1. clean monoclinic ZrO2(-111) surface, surface Zr atom (bonded to 6 O and H; 1.1 Å below the adsorbate-free surface's top heavy atom) beside intact adsorbed SiH2(NEt2)2, adsorbed at a surface density of 0.75 × 10¹⁴ per cm²: r2SCAN on r2SCAN+rVV10 geometries net Bader charge of the zirconium atom in the ground state 2.62 e, net Bader charge of the core-ionized zirconium atom, core-hole charge included 2.65 e